| compound | space group | functional | result |
|---|---|---|---|
| Ba₆Br₃P₂Rh | C2/m, #12 | r2SCAN+rVV10 | electrons per atom (filled shells, Ba 5p) 6.0; band centre from the valence band top (filled shells, Ba 5p) -12.76 eV; electrons per atom (filled shells, Rh 4d) 9.1; band centre from the valence band top (filled shells, Rh 4d) -0.54 eV; electrons per atom (filled shells, P 3p) 5.0; band centre from the valence band top (filled shells, P 3p) -0.41 eV |
| Ba12Pt5Ag | C2/m | r2SCAN+rVV10 | electrons per atom (filled shells, Ba 5p) 6.0; band centre from the Fermi level (filled shells, Ba 5p) -14.24 eV; electrons per atom (filled shells, Pt 5d) 9.5; band centre from the Fermi level (filled shells, Pt 5d) -3.04 eV; electrons per atom (filled shells, Ag 4d) 9.9; band centre from the Fermi level (filled shells, Ag 4d) -5.30 eV |
| La₂Ni₃PtSi₄ | P-4m2, #115 | r²SCAN | electrons per atom (filled shells, Pt 5d) 8.9; band centre from the Fermi level (filled shells, Pt 5d) -4.33 eV; electrons per atom (filled shells, Si 3p) 2.9; band centre from the Fermi level (filled shells, Si 3p) -3.45 eV |
| CuNiZn₅ | P4/mmm, #123 | r²SCAN | electrons per atom (filled shells, Ni 3d) 9.1; band centre from the Fermi level (filled shells, Ni 3d) -1.92 eV; electrons per atom (filled shells, Cu 3d) 9.8; band centre from the Fermi level (filled shells, Cu 3d) -3.35 eV; electrons per atom (filled shells, Zn 3d) 10; band centre from the Fermi level (filled shells, Zn 3d) -7.64 eV |
| C5H6Cl3GeN | P21/c | r2SCAN+rVV10 | electrons per atom (filled shells, Ge 4p) 1.4; band centre from the valence band top (filled shells, Ge 4p) -2.67 eV; electrons per atom (filled shells, C 2p) 2.8; band centre from the valence band top (filled shells, C 2p) -5.60 eV; electrons per atom (filled shells, Cl 3p) 5.5; band centre from the valence band top (filled shells, Cl 3p) -2.26 eV |
| B₂Mn₃Zr | P6/mmm, #191 | r²SCAN | electrons per atom (filled shells, Zr 4d) 3.0; band centre from the Fermi level (filled shells, Zr 4d) -2.38 eV; electrons per atom (filled shells, Mn 3d) 5.8; band centre from the Fermi level (filled shells, Mn 3d) -2.36 eV; electrons per atom (filled shells, B 2p) 2.7; band centre from the Fermi level (filled shells, B 2p) -3.55 eV |
| BaLaAu2Sb2 | P63/mmc | r2SCAN+rVV10 | electrons per atom (filled shells, Au 5d) 9.6; band centre from the Fermi level (filled shells, Au 5d) -4.85 eV; electrons per atom (filled shells, Sb 5s) 1.7; band centre from the Fermi level (filled shells, Sb 5s) -9.47 eV; electrons per atom (filled shells, Sb 5p) 4.1; band centre from the Fermi level (filled shells, Sb 5p) -2.62 eV |
| GeNi₆Pt₂ | C2/m, #12 | r²SCAN | electrons per atom (filled shells, Ge 4p) 3.1; band centre from the Fermi level (filled shells, Ge 4p) -5.13 eV |